Simulation summary

Sc₂RhPt₅ (No. 55) was studied in DFT (r2SCAN), where its R(450 nm) equals 59 %, its R(550 nm) equals 58 %, its R(633 nm) equals 50 % and its R(650 nm) equals 50 %.
ZrPd5Ga2 (I4/mmm) was studied in DFT (r2SCAN), where its R(450 nm) equals 61 %, its R(550 nm) equals 53 %, its R(633 nm) equals 48 % and its R(650 nm) equals 48 %.
NaIrAs (P4/nmm) was studied in DFT (r2SCAN), where its R(450 nm) equals 39 %, its R(550 nm) equals 35 %, its R(633 nm) equals 32 % and its R(650 nm) equals 30 %.
Within DFT (r2SCAN), RuPtZnAl (No. 216) is found to have a R(450 nm) of 47 %, a R(550 nm) of 49 %, a R(633 nm) of 49 % and a R(650 nm) of 49 %.
D023-ZrGa3 (I4/mmm) was studied in DFT (r2SCAN), where its R(450 nm) equals 61 %, its R(550 nm) equals 62 %, its R(633 nm) equals 59 % and its R(650 nm) equals 59 %.
Within DFT (r2SCAN), WPd₂Pt (No. 99) is found to have a R(450 nm) of 63 %, a R(550 nm) of 62 %, a R(633 nm) of 62 % and a R(650 nm) of 62 %.
BaPtZn₃ (No. 63) was studied in DFT (r2SCAN), where its R(450 nm) equals 43 %, its R(550 nm) equals 57 %, its R(633 nm) equals 65 % and its R(650 nm) equals 65 %.
Within DFT (r2SCAN), Sc₂Pd₂Ga (No. 15) is found to have a R(450 nm) of 41 %, a R(550 nm) of 49 %, a R(633 nm) of 57 % and a R(650 nm) of 58 %.
Sr₃Ni₄Ge₄ (No. 71) was studied in DFT (r2SCAN), where its R(450 nm) equals 44 %, its R(550 nm) equals 49 %, its R(633 nm) equals 56 % and its R(650 nm) equals 57 %.
Y₂ScCu₄Ge₂Si₂ (No. 71) was studied in DFT (r2SCAN), where its R(450 nm) equals 47 %, its R(550 nm) equals 46 %, its R(633 nm) equals 51 % and its R(650 nm) equals 51 %.
Ti₃Co₄In (No. 166) was studied in DFT (r2SCAN), where its R(450 nm) equals 55 %, its R(550 nm) equals 54 %, its R(633 nm) equals 55 % and its R(650 nm) equals 55 %.
PtBi₃ (No. 204) was studied in r2SCAN+rVV10, where its R(450 nm) equals 58 %, its R(550 nm) equals 59 %, its R(633 nm) equals 64 % and its R(650 nm) equals 64 %.
Within r2SCAN+rVV10, CsAgCl₃ (No. 139) is found to have a R(450 nm) of 3 %, a R(550 nm) of 14 %, a R(633 nm) of 30 % and a R(650 nm) of 35 %.
Ti₃Ta₂Ge₃ (No. 193) was studied in DFT (r2SCAN), where its R(450 nm) equals 45 %, its R(550 nm) equals 51 %, its R(633 nm) equals 54 % and its R(650 nm) equals 55 %.
La₃Ag₂Ga₃ (No. 63) was studied in DFT (r2SCAN), where its R(450 nm) equals 50 %, its R(550 nm) equals 55 %, its R(633 nm) equals 54 % and its R(650 nm) equals 54 %.
ScIrAl (No. 62) was studied in DFT (r2SCAN), where its R(450 nm) equals 54 %, its R(550 nm) equals 49 %, its R(633 nm) equals 52 % and its R(650 nm) equals 54 %.
Within DFT (r2SCAN), Y₂Ni₃PtP₄ (No. 115) is found to have a R(450 nm) of 49 %, a R(550 nm) of 48 %, a R(633 nm) of 51 % and a R(650 nm) of 51 %.
Within DFT (r2SCAN), MgIrAl (No. 189) is found to have a R(450 nm) of 59 %, a R(550 nm) of 65 %, a R(633 nm) of 59 % and a R(650 nm) of 59 %.
Within DFT (r2SCAN), Ba₂Pd₂Ag (No. 71) is found to have a R(450 nm) of 44 %, a R(550 nm) of 44 %, a R(633 nm) of 46 % and a R(650 nm) of 45 %.
Within DFT (r2SCAN), Sr3Cu4Ga4 (Immm) is found to have a R(450 nm) of 57 %, a R(550 nm) of 65 %, a R(633 nm) of 65 % and a R(650 nm) of 65 %.
Within DFT (r2SCAN), Ni₄Rh₅ (No. 139) is found to have a R(450 nm) of 70 %, a R(550 nm) of 74 %, a R(633 nm) of 76 % and a R(650 nm) of 76 %.
LaMg3Ag4 (R-3m) was studied in DFT (r2SCAN), where its R(450 nm) equals 65 %, its R(550 nm) equals 65 %, its R(633 nm) equals 66 % and its R(650 nm) equals 66 %.
CaIr₄B₄ (No. 86) was studied in DFT (r2SCAN), where its R(450 nm) equals 44 %, its R(550 nm) equals 46 %, its R(633 nm) equals 44 % and its R(650 nm) equals 44 %.
Within DFT (r2SCAN), La₂Mg₄CuAu (No. 38) is found to have a R(450 nm) of 66 %, a R(550 nm) of 67 %, a R(633 nm) of 67 % and a R(650 nm) of 67 %.
Zr₄ON₃ (No. 65) was studied in DFT (r2SCAN), where its R(450 nm) equals 72 %, its R(550 nm) equals 81 %, its R(633 nm) equals 83 % and its R(650 nm) equals 83 %.
Th₂RuB₁₀ (No. 55) was studied in DFT (r2SCAN), where its R(450 nm) equals 38 %, its R(550 nm) equals 35 %, its R(633 nm) equals 38 % and its R(650 nm) equals 38 %.
Within r2SCAN+rVV10, Bi3TeS2 (P-3m1) is found to have a R(450 nm) of 60 %, a R(550 nm) of 49 %, a R(633 nm) of 48 % and a R(650 nm) of 48 %.
Ca₂NiPt₃Al₄ (No. 115) was studied in DFT (r2SCAN), where its R(450 nm) equals 60 %, its R(550 nm) equals 64 %, its R(633 nm) equals 66 % and its R(650 nm) equals 68 %.
Within DFT (r2SCAN), AgZn₄ (No. 71) is found to have a R(450 nm) of 77 %, a R(550 nm) of 82 %, a R(633 nm) of 84 % and a R(650 nm) of 84 %.
Within DFT (r2SCAN), ScHfNiRh (No. 216) is found to have a R(450 nm) of 33 %, a R(550 nm) of 36 %, a R(633 nm) of 45 % and a R(650 nm) of 46 %.
YGaSn₂ (No. 123) was studied in DFT (r2SCAN), where its R(450 nm) equals 70 %, its R(550 nm) equals 73 %, its R(633 nm) equals 73 % and its R(650 nm) equals 74 %.
Within DFT (r2SCAN), Ag₃SiS₄ (No. 31) is found to have a R(450 nm) of 17 %, a R(550 nm) of 12 %, a R(633 nm) of 11 % and a R(650 nm) of 10 %.